First-principles data

WO₃ glass, reaction W-O + H2S → W-SH + H-O of one molecule with one W-O bond, at one 1.7 Å bond picked for a low transition state, with the attacked W bonded to 4 O, and the leaving O to 1 W by r²SCAN+rVV10 (remark: a learned potential made the glass; other bonds change too; its cells are open ones, with large voids; the attacked bond doesn't fully break) → zero-point correction to ETS, with the free gas and the empty glass as reference 0.01 eV, zero-point energy correction to the reaction energy (relative to the free gas and the empty glass) 0.14 eV